Simulation summary

Compound & Symmetry & System & Method & Remark & Result \\
\hline
MoW$_2$NbS$_8$ & Imm2, orthorhombic & Ga-for-W substitution, substitution level 1/4 & rVV10 & - & density of states N(E) averaged over approximately E$_F$ ± 0.4 eV 0.531 states/eV per atom \\
GdMn4Cu3O12 & Im-3 & - & DFT (PBEsol) & - & density of states N(E) averaged over approximately E$_F$ ± 0.4 eV 0.320 states/eV per atom; spin polarization near E$_F$ 22.89 %; highest spin moment of any atom 6.906 Bohr magnetons \\
TaNbC2 & P4/nmm & (100) surface, 4.7 Å film & DFT (r2SCAN) & - & density of states N(E) averaged over approximately E$_F$ ± 0.2 eV 0.618 states/eV per atom \\
SnAl$_3$Sr$_2$ & R$\bar{3}$m, rhombohedral & Si-for-Al substitution, substitution level 1/12 & hybrid DFT (HSE06) & - & density of states N(E) averaged over approximately E$_F$ ± 0.4 eV 0.324 states/eV per atom \\
VTi$_2$O$_6$ & P4$_2$/mnm, tetragonal & neutral missing vanadium atom, 36 atoms/cell & DFT (r2SCAN) & doubtful & total spin moment m$_s$ of the cell 0.000 Bohr magnetons; highest spin moment of any atom 0.000 Bohr magnetons \\
(010)-oriented Cu$_2$Ba$_3$O$_5$ surface & Immm, orthorhombic & thickness t = 8.1 Å & DFT (r2SCAN) & - & density of states N(E) averaged over approximately E$_F$ ± 0.2 eV 0.686 states/eV per atom \\
CaAuBi & Cmc21 & neutral Au vacancy, 24-atom cell, from the pure elements & hybrid DFT (HSE06) & doubtful: it includes the strain energy of another functional's geometry & E$_{form}$ 0.46 eV \\
(11$\bar{2}$0)-oriented Sc$_2$LaNO$_2$ surface & P$\bar{3}$m1, trigonal & thickness t = 9.7 Å & DFT (r2SCAN) & - & density of states N(E) averaged over approximately E$_F$ ± 0.2 eV 0.290 states/eV per atom \\
Y2InN & Cmcm & - & hybrid DFT (HSE06) & - & density of states N(E) averaged over approximately E$_F$ ± 0.2 eV 0.597 states/eV per atom \\
(100)-oriented InZnRbAs$_2$ surface & C2/m, monoclinic & thickness t = 6.7 Å & hybrid DFT (HSE06) & - & mean nearest-neighbour distance 2.774 Å; vertical distance between the film's topmost and bottommost nuclei 4.566 Å; shortest interatomic contact 2.591 Å \\
MnTaTi$_2$ & P4/mmm, tetragonal & - & BEEF-vdW & - & density of states N(E) averaged over approximately E$_F$ ± 0.4 eV 1.111 states/eV per atom \\
RhIn4 & P4/mmm & (001) surface, 6.0 Å film & r²SCAN+rVV10 & doubtful: it includes the strain energy of another functional's geometry & specific surface energy 0.84 J/m2 \\
Ge3Si & P21/m & Sb substituting for Ge (site 4 of 6), 1 in 24 & DFT-LDA & - & calculated ε(lowest unoccupied) − ε(highest occupied) 0.000 eV \\
Sc4AsTe4 & I4/m & - & HISS & - & atomic volume 26.6 Å3/atom \\
BaIrPdO6 & P312 & neutral H interstitial, 27-atom cell & r²SCAN-L & - & total spin moment m$_s$ of the cell 8 Bohr magnetons; highest spin moment of any atom 1.294 Bohr magnetons \\
Ru$_5$VTa$_2$ & Pbam, orthorhombic & neutral missing vanadium atom, 32 atoms/cell & DFT (r2SCAN) & - & density of states N(E) averaged over approximately E$_F$ ± 0.4 eV 0.619 states/eV per atom \\